DFT results

We ran r2SCAN+rVV10 on a Ge dangling bond backed by two Si and one Ge near the interface of SiO2 on relaxed Si0.75Ge0.25(001) (0.9 Å into the Si0.75Ge0.25 from interface 1, total charge 0, reaction: Ge• + H2O → Ge-OH + H) (remark: one path at one site in one model; the released atom ends up bonded, not free; not checked against measurements) and found that its forward barrier height is 0.81 eV, its activation energy for the reverse reaction, E_a,r is 0.69 eV and its reaction energy, ΔE is 0.13 eV. When a regular Ge-O bond near the interface of HfO2 on Ge(001) (0.0 Å into the Ge from interface 1, the upper (001) face of Ge against HfO2, total charge 0, reaction: Ge-O + H2 → Ge-H + H-O) is calculated with RPBE (remark: one path at one site in one model; the bonds that change differ from those named; an end point may not be fully relaxed; not checked against measurements), the forward barrier height is 1.57 eV, the activation energy for the reverse reaction, E_a,r is 1.50 eV and the reaction energy, ΔE is 0.07 eV. We ran hybrid DFT (HSE06) on Si_2O≡Si dangling bond near the Si(001)/HfSiO4 interface (0.7 Å into the Si from interface 1, the upper (001) face of Si against HfSiO4, total charge 0, reaction: Si• + H2O → Si-OH + H) (remark: one path at one site in one model; the start was held apart, and is no minimum; the released atom ends up bonded, not free; more than one step, with one saddle converged; the path dips below its start; not checked against measurements) and found that its forward barrier height is 0.28 eV. We ran DFT (r2SCAN) on an O-vacancy center near the interface of a nitrided SiO2 gate dielectric on polar-oriented 4H-SiC (0.6 Å into the amorphous SiO2 from interface 2, the C face, (000-1), of 4H-SiC against nitrided SiO2, total charge 0, reaction: Si-C + H2 → Si-H + H-C) (remark: one path at one site in one model; may include a change elsewhere in the stack; the reactants have a lower arrangement; not checked against measurements) and found that its forward barrier height is 1.94 eV and its reaction energy, ΔE is -0.44 eV. We ran RPBE on a gallium dangling bond back-bonded to three nitrogen atoms near the interface of SiO2 on polar Al0.25Ga0.75N faces (0.6 Å into the Al0.25Ga0.75N from interface 1, the metal face, (0001), of Al0.25Ga0.75N against SiO2, total charge 0, reaction: Ga-F + H2O → Ga-OH + HF) (remark: one path at one site in one model; not checked against measurements) and found that its forward barrier height is 0.84 eV, its activation energy for the reverse reaction, E_a,r is 0.02 eV and its reaction energy, ΔE is 0.82 eV. We ran DFT (r2SCAN) on near-interface oxygen vacancy in a-Hf0.5Zr0.5O2/a-SiO2 (1.3 Å into the amorphous Hf0.5Zr0.5O2 from interface 2, total charge +1, reaction: H in the O vacancy → the vacancy + H on a nearby anion) (remark: one path at one site in one model; not checked against measurements) and found that its forward barrier height is 2.63 eV, its activation energy for the reverse reaction, E_a,r is 0.31 eV and its reaction energy, ΔE is 2.32 eV. We ran RPBE on a Ga dangling bond (backed by two As and one O) near the interface of Al2O3 on cation-terminated In0.5Ga0.5As(001) (0.5 Å into the In0.5Ga0.5As from interface 1, the upper cation-terminated (001) face of In0.5Ga0.5As against Al2O3, total charge 0, reaction: among the atoms of Ga-H + HCl, a step that breaks Cl-H and forms In-Cl, Al-O and H-H) (remark: one path at one site in one model; a more direct path may be much lower; the H2 is bound to the site; the start is hardly a minimum; no saddle lies above both ends; not checked against measurements) and found that its forward barrier height is 0.00 eV. We ran DFT (r2SCAN) on a Ga dangling bond (backed by two As and one O) near the interface of Al2O3 on Ga-terminated GaAs(001) (0.8 Å into the GaAs from interface 1, the upper cation-terminated (001) face of GaAs against Al2O3, total charge 0, reaction: among the atoms of Ga• + HF, a step that breaks As-Ga, Al-O and F-H and forms Al-F) (remark: one path at one site in one model; a more direct path may be much lower; the start is hardly a minimum; not checked against measurements) and found that its forward barrier height is 0.00 eV. When an O vacancy near the SiO2/Si0.5Ge0.5(001) interface, Si0.5Ge0.5 coherently strained to Si (5.7 Å into the amorphous SiO2 from interface 1, total charge 0, reaction: Si-Si + HF → Si-F + H-Si) is calculated with HISS (remark: one path at one site in one model; the reactants have a lower arrangement; not checked against measurements), the forward barrier height is 1.35 eV and the reaction energy, ΔE is -3.01 eV. When a normal Si-O bond near the interface of (001) monoclinic HfO2 on amorphous SiO2 (0.6 Å into the amorphous SiO2 from interface 1, total charge 0, reaction: Si-O + a free H atom → Si• + H-O) is calculated with hybrid DFT (HSE06) (remark: one path at one site in one model; the bonds that change differ from those named; the path may cross electronic states; not checked against measurements), the forward barrier height is 0.58 eV and the activation energy for the reverse reaction, E_a,r is 0.53 eV. We ran DFT (r2SCAN) on a regular N site near the Si4O5N2/Si(001) interface (0.1 Å into the amorphous Si4O5N2 from interface 2, total charge +1, reaction: H in a bond of the channel → H on the interface's N) (remark: one path at one site in one model; the reactants have a lower arrangement; not checked against measurements) and found that its forward barrier height is 1.31 eV and its reaction energy, ΔE is -0.52 eV. We ran r2SCAN+rVV10 on near-interfacial oxygen vacancy in the HfO2/Si(001) system (2.7 Å into the amorphous HfO2 from interface 1, the upper (001) face of Si against HfO2, total charge 0, reaction: the O vacancy + H2 → 2 H on its cations) (remark: one path at one site in one model; the start was held apart, and is no minimum; the H2 is bound to the site; a doubtful saddle; no saddle lies above both ends; not checked against measurements) and found that its forward barrier height is 0.00 eV.